1. reaction Al(CH3)2(Cp)* → Al(CH3)(Cp)* + CH3* on Al/Sc-terminated Al3Sc(111): harmonic transition-state theory on rev-vdW-DF2 (remark: this method missed its lab check on barriers) 200 °C forward rate constant, log10(k/s⁻¹) 7.6, 300 °C forward rate constant, log10(k/s⁻¹) 8.4, 400 °C forward rate constant, log10(k/s⁻¹) 9.0, log10 of the backward rate constant in site⁻¹ s⁻¹ at 300 °C and unit coverages 8.0, log10 of the reactive sticking probability at 300 °C 0.0
2. CH3O* dissociation to HCHO* + H* at the (211) surface of iridium: harmonic transition-state theory on optB88-vdW//rev-vdW-DF2 (remark: the same calculation in rev-vdW-DF2 missed its lab check on barriers) 200 °C forward rate constant, log10(k/s⁻¹) 8.4, 300 °C forward rate constant, log10(k/s⁻¹) 9.2, 400 °C forward rate constant, log10(k/s⁻¹) 9.7, log10 of the backward rate constant in site⁻¹ s⁻¹ at 300 °C and unit coverages 4.9
3. reaction MoO(acac)2(OH)* + H* → MoO(acac)2* + H2O* on Mo(110), acac: acetylacetonate: harmonic transition-state theory on r2SCAN+rVV10//rev-vdW-DF2 (remark: the same calculation in rev-vdW-DF2 missed its lab check on barriers; only an estimate, as no saddle converged) log10 of the forward rate constant in s⁻¹ at 200 °C, per site at unit coverages -2.2, log10 of the forward rate constant in s⁻¹ at 300 °C, per site at unit coverages 0.6, log10 of the forward rate constant in s⁻¹ at 400 °C, per site at unit coverages 2.6, log10 of the backward rate constant in site⁻¹ s⁻¹ at 300 °C and unit coverages 8.6
4. surface dissociation step Ti(NH3)F2* + * → Ti(NH3)F* + F* on N/Ti-terminated TiN(100): harmonic transition-state theory on RPBE//rev-vdW-DF2 200 °C forward rate constant, log10(k/s⁻¹) -0.6, 300 °C forward rate constant, log10(k/s⁻¹) 1.9, 400 °C forward rate constant, log10(k/s⁻¹) 3.6, log10 of the backward rate constant in site⁻¹ s⁻¹ at 300 °C and unit coverages 13.1
5. the reaction SiH3OC(CH3)(CHC(CH3)(O))* → SiH2OC(CH3)(CHC(CH3)(O))* + H* on Pt(111): harmonic transition-state theory on optB88-vdW//rev-vdW-DF2 (remark: the same calculation in rev-vdW-DF2 missed its lab check on barriers; a lower, chelated state may have been missed; it probably has a faster way to split; the saddle is mainly another motion than the bond's breaking) 200 °C forward rate constant, log10(k/s⁻¹) 12.1, 300 °C forward rate constant, log10(k/s⁻¹) 12.1, 400 °C forward rate constant, log10(k/s⁻¹) 12.2
6. reaction Zn(Me-amd)* → Zn* + Me-amd* on Cu(111), Me-amd: N,N'-dimethylacetamidinate: harmonic transition-state theory on r2SCAN+rVV10//rev-vdW-DF2 (remark: the same calculation in rev-vdW-DF2 missed its lab check on barriers; the saddle has no imaginary mode on a rigid slab) 200 °C forward rate constant, log10(k/s⁻¹) 11.3, 300 °C forward rate constant, log10(k/s⁻¹) 11.5, 400 °C forward rate constant, log10(k/s⁻¹) 11.6, log10 of the backward rate constant in site⁻¹ s⁻¹ at 300 °C and unit coverages 11.4
7. the reaction SiF2CH3* → SiFCH3* + F* on Si-terminated Mo3Si(110): harmonic transition-state theory on optB88-vdW//rev-vdW-DF2 (remark: the same calculation in rev-vdW-DF2 missed its lab check on barriers) 200 °C forward rate constant, log10(k/s⁻¹) 9.1, 300 °C forward rate constant, log10(k/s⁻¹) 9.8, 400 °C forward rate constant, log10(k/s⁻¹) 10.2, log10 of the backward rate constant in site⁻¹ s⁻¹ at 300 °C and unit coverages 11.4
8. AlHCl2* dissociation to AlHCl* + Cl* at the (111) surface of rhodium: harmonic transition-state theory on rev-vdW-DF2 (remark: this method missed its lab check on barriers) 200 °C forward rate constant, log10(k/s⁻¹) 10.6, 300 °C forward rate constant, log10(k/s⁻¹) 10.9, 400 °C forward rate constant, log10(k/s⁻¹) 11.1, log10 of the reactive sticking probability at 300 °C 0.0
9. dissociation of adsorbed W((CH3)3CN) into W* and (CH3)3CN* on W(110): harmonic transition-state theory on optB88-vdW//rev-vdW-DF2 (remark: the same calculation in rev-vdW-DF2 missed its lab check on barriers; a bond is so stretched that an adsorbate may be little more than its pieces; a ligand is bound by another atom than usual; the saddle has no imaginary mode on a rigid slab; the path may not begin at the reactant's pose) 200 °C forward rate constant, log10(k/s⁻¹) 4.2, 300 °C forward rate constant, log10(k/s⁻¹) 5.7, 400 °C forward rate constant, log10(k/s⁻¹) 6.6
10. the reaction CHNH* → HCN* + H* on Si/Ti-terminated C54-TiSi2(131) (axes a < b < c): harmonic transition-state theory on r2SCAN+rVV10//rev-vdW-DF2 (remark: the same calculation in rev-vdW-DF2 missed its lab check on barriers) 200 °C forward rate constant, log10(k/s⁻¹) 2.9, 300 °C forward rate constant, log10(k/s⁻¹) 4.7, 400 °C forward rate constant, log10(k/s⁻¹) 6.0
11. the reaction CCHC(C)CHCCHC* → CCHC(C)CHC* + CHC* on Ru(10-11): harmonic transition-state theory on optB88-vdW//rev-vdW-DF2 (remark: the same calculation in rev-vdW-DF2 missed its lab check on barriers) 200 °C forward rate constant, log10(k/s⁻¹) 3.3, 300 °C forward rate constant, log10(k/s⁻¹) 5.1, 400 °C forward rate constant, log10(k/s⁻¹) 6.4, log10 of the backward rate constant in site⁻¹ s⁻¹ at 300 °C and unit coverages 3.3
12. AlHF* dissociation to AlF* + H* on the (110) face of the γ phase of TiAl, Al-terminated: harmonic transition-state theory on optB88-vdW//rev-vdW-DF2 (remark: the same calculation in rev-vdW-DF2 missed its lab check on barriers; no saddle was found on the path) 200 °C forward rate constant, log10(k/s⁻¹) 11.3, 300 °C forward rate constant, log10(k/s⁻¹) 11.7, 400 °C forward rate constant, log10(k/s⁻¹) 12.1, log10 of the backward rate constant in site⁻¹ s⁻¹ at 300 °C and unit coverages 8.5
13. the reaction NbCp(CO)4* → Nb(cyclo[CCHCHCHCH])(CO)4* + H* on Si-terminated NbSi2(10-12): harmonic transition-state theory on optB88-vdW//rev-vdW-DF2 (remark: the same calculation in rev-vdW-DF2 missed its lab check on barriers; the surface itself rearranges; the barrier may be far too high, as the path may not begin at the reactant's lowest pose; only an estimate, as no saddle converged) 200 °C forward rate constant, log10(k/s⁻¹) 3.6, 300 °C forward rate constant, log10(k/s⁻¹) 5.0, 400 °C forward rate constant, log10(k/s⁻¹) 6.0, log10 of the backward rate constant in site⁻¹ s⁻¹ at 300 °C and unit coverages 2.9, log10 of the reactive sticking probability at 300 °C -1.7
14. HCN_ad → CN_ad + H_ad on PtSi (011) (Si-terminated, axes b < a < c): harmonic transition-state theory on optB88-vdW//rev-vdW-DF2 (remark: the same calculation in rev-vdW-DF2 missed its lab check on barriers; the saddle is mainly another motion than the bond's breaking) 200 °C forward rate constant, log10(k/s⁻¹) 6.1, 300 °C forward rate constant, log10(k/s⁻¹) 7.6, 400 °C forward rate constant, log10(k/s⁻¹) 8.6, log10 of the backward rate constant in site⁻¹ s⁻¹ at 300 °C and unit coverages 1.7, log10 of the reactive sticking probability at 300 °C -0.2
15. surface dissociation step CH3CH2CC* + * → CH3CHCC* + H* on Co/Si-terminated CoSi2(110): harmonic transition-state theory on r2SCAN+rVV10//rev-vdW-DF2 (remark: the same calculation in rev-vdW-DF2 missed its lab check on barriers) 200 °C forward rate constant, log10(k/s⁻¹) 4.2, 300 °C forward rate constant, log10(k/s⁻¹) 5.6, 400 °C forward rate constant, log10(k/s⁻¹) 6.6, log10 of the backward rate constant in site⁻¹ s⁻¹ at 300 °C and unit coverages 8.1
16. the reaction CH2C* → CH2* + C* on Ni/Si-terminated NiSi(111): harmonic transition-state theory on optB88-vdW//rev-vdW-DF2 (remark: the same calculation in rev-vdW-DF2 missed its lab check on barriers; the saddle has no imaginary mode on a rigid slab) 200 °C forward rate constant, log10(k/s⁻¹) -10.2, 300 °C forward rate constant, log10(k/s⁻¹) -6.1, 400 °C forward rate constant, log10(k/s⁻¹) -3.2
17. fragmentation of surface-bound SiH3N(C(CH3)(NCH3))(CH3) into SiH3 and N,N'-dimethylacetamidinate (Me-amd) adsorbates on δ-Ni2Si(100) with nickel termination (lattice constants b < a < c), Me-amd: N,N'-dimethylacetamidinate: harmonic transition-state theory on optB88-vdW//rev-vdW-DF2 (remark: the same calculation in rev-vdW-DF2 missed its lab check on barriers; it probably has a faster way to split; only an estimate, as no saddle converged) 200 °C forward rate constant, log10(k/s⁻¹) 4.6, 300 °C forward rate constant, log10(k/s⁻¹) 6.0, 400 °C forward rate constant, log10(k/s⁻¹) 7.0, log10 of the backward rate constant in site⁻¹ s⁻¹ at 300 °C and unit coverages 3.6, log10 of the reactive sticking probability at 300 °C 0.0
18. CH2CC* dissociation to CHCC* + H* at the (111) surface of nickel: harmonic transition-state theory on optB88-vdW//rev-vdW-DF2 (remark: the same calculation in rev-vdW-DF2 missed its lab check on barriers) 200 °C forward rate constant, log10(k/s⁻¹) 3.5, 300 °C forward rate constant, log10(k/s⁻¹) 5.1, 400 °C forward rate constant, log10(k/s⁻¹) 6.3, log10 of the backward rate constant in site⁻¹ s⁻¹ at 300 °C and unit coverages 6.4
19. reaction Cu(hfac)(vtms)* → Cu(CF3C(O)CC(CF3)O)(vtms)* + H* on Al-terminated θ-CuAl2(001) precovered with 15.9 Al per nm², 1.83 nm² cell, hfac: hexafluoroacetylacetonate, vtms: vinyltrimethylsilane, SiC5H12: harmonic transition-state theory on rev-vdW-DF2 (remark: this method missed its lab check on clean surfaces' barriers; the surface itself rearranges; a bond is so stretched that an adsorbate may be little more than its pieces; an adsorbed state may be short-lived; it may split as it lands; the barrier may be far too high, as the path may not begin at the reactant's lowest pose; may be too fast, as any rise to the separated fragments isn't counted) 200 °C forward rate constant, log10(k/s⁻¹) -11.8, 300 °C forward rate constant, log10(k/s⁻¹) -7.3, 400 °C forward rate constant, log10(k/s⁻¹) -4.1
20. the reaction Ta(NH3)I* → Ta(NH3)* + I* on N-terminated ε-TaN(10-11): harmonic transition-state theory on RPBE//rev-vdW-DF2 200 °C forward rate constant, log10(k/s⁻¹) 8.8, 300 °C forward rate constant, log10(k/s⁻¹) 9.5, 400 °C forward rate constant, log10(k/s⁻¹) 9.9, log10 of the backward rate constant in site⁻¹ s⁻¹ at 300 °C and unit coverages 9.9
21. the reaction SiH3OCH(CH2N(CH3)2)(CH3)* → SiH2OCH(CH2N(CH3)2)(CH3)* + H* on Si-terminated NiSi2(111): harmonic transition-state theory on optB88-vdW//rev-vdW-DF2 (remark: the same calculation in rev-vdW-DF2 missed its lab check on barriers; it probably has a faster way to split) 200 °C forward rate constant, log10(k/s⁻¹) 3.6, 300 °C forward rate constant, log10(k/s⁻¹) 5.1, 400 °C forward rate constant, log10(k/s⁻¹) 6.1, log10 of the backward rate constant in site⁻¹ s⁻¹ at 300 °C and unit coverages -1.6, log10 of the reactive sticking probability at 300 °C -4.7
22. reaction C2H5* → CH3* + CH2* on Si-terminated MnP-type RhSi(011) (axes b < a < c): harmonic transition-state theory on r2SCAN+rVV10//rev-vdW-DF2 (remark: the same calculation in rev-vdW-DF2 missed its lab check on barriers) 200 °C forward rate constant, log10(k/s⁻¹) -11.3, 300 °C forward rate constant, log10(k/s⁻¹) -7.1, 400 °C forward rate constant, log10(k/s⁻¹) -4.1, log10 of the backward rate constant in site⁻¹ s⁻¹ at 300 °C and unit coverages -5.7
23. reaction Ti(C2H5)I3* + H* → TiI3* + C2H6* on Al-terminated Al3Ti(110): harmonic transition-state theory on r2SCAN+rVV10//rev-vdW-DF2 (remark: the same calculation in rev-vdW-DF2 missed its lab check on barriers; may include the slab's own magnetism) log10 of the forward rate constant in s⁻¹ at 200 °C, per site at unit coverages 2.8, log10 of the forward rate constant in s⁻¹ at 300 °C, per site at unit coverages 4.8, log10 of the forward rate constant in s⁻¹ at 400 °C, per site at unit coverages 6.1
24. reaction Ta(CH3)Cl4* + H* → TaCl4* + CH4* on Al-terminated Al3Ta(110): harmonic transition-state theory on rev-vdW-DF2 (remark: this method missed its lab check on barriers; a lower minimum lies just before the saddle) log10 of the forward rate constant in s⁻¹ at 200 °C, per site at unit coverages 7.4, log10 of the forward rate constant in s⁻¹ at 300 °C, per site at unit coverages 8.3, log10 of the forward rate constant in s⁻¹ at 400 °C, per site at unit coverages 8.9
25. the reaction COOH* → CO2* + H* on Si-terminated tetragonal MoSi2(112): harmonic transition-state theory on RPBE//rev-vdW-DF2 200 °C forward rate constant, log10(k/s⁻¹) 12.6, 300 °C forward rate constant, log10(k/s⁻¹) 12.7, 400 °C forward rate constant, log10(k/s⁻¹) 12.7, log10 of the backward rate constant in site⁻¹ s⁻¹ at 300 °C and unit coverages 4.7
26. reaction SiI* + H* → HI* + Si* on Si-terminated TiSi(210) (axes b < c < a): harmonic transition-state theory on r2SCAN+rVV10//rev-vdW-DF2 (remark: the same calculation in rev-vdW-DF2 missed its lab check on barriers; the saddle is only one stage's, and another may be higher; DFT didn't follow the whole path) log10 of the forward rate constant in s⁻¹ at 200 °C, per site at unit coverages -6.1, log10 of the forward rate constant in s⁻¹ at 300 °C, per site at unit coverages -2.7, log10 of the forward rate constant in s⁻¹ at 400 °C, per site at unit coverages -0.3, log10 of the backward rate constant in site⁻¹ s⁻¹ at 300 °C and unit coverages 4.8
27. Mo(HCl)(NH)Cl* dissociation to Mo(NH)Cl* + HCl* on β-Mo2N(001) (Mo/N termination): harmonic transition-state theory on r2SCAN+rVV10//rev-vdW-DF2 (remark: the same calculation in rev-vdW-DF2 missed its lab check on barriers; only an estimate, as no saddle converged) 200 °C forward rate constant, log10(k/s⁻¹) 12.6, 300 °C forward rate constant, log10(k/s⁻¹) 12.6, 400 °C forward rate constant, log10(k/s⁻¹) 12.6, log10 of the backward rate constant in site⁻¹ s⁻¹ at 300 °C and unit coverages 11.4
28. *SiH2Cl2 → *SiH2Cl + *Cl on TaSi2(10-12) (Si-terminated): harmonic transition-state theory on RPBE//rev-vdW-DF2 200 °C forward rate constant, log10(k/s⁻¹) 10.0, 300 °C forward rate constant, log10(k/s⁻¹) 10.4, 400 °C forward rate constant, log10(k/s⁻¹) 10.7, log10 of the backward rate constant in site⁻¹ s⁻¹ at 300 °C and unit coverages 6.4, log10 of the reactive sticking probability at 300 °C -6.9
29. O–Si bond scission of SiO* to O* + Si* over the Al termination of RuAl(100): harmonic transition-state theory on r2SCAN+rVV10//rev-vdW-DF2 (remark: the same calculation in rev-vdW-DF2 missed its lab check on barriers) 200 °C forward rate constant, log10(k/s⁻¹) 1.3, 300 °C forward rate constant, log10(k/s⁻¹) 3.3, 400 °C forward rate constant, log10(k/s⁻¹) 4.8, log10 of the backward rate constant in site⁻¹ s⁻¹ at 300 °C and unit coverages 4.5, log10 of the reactive sticking probability at 300 °C 0.0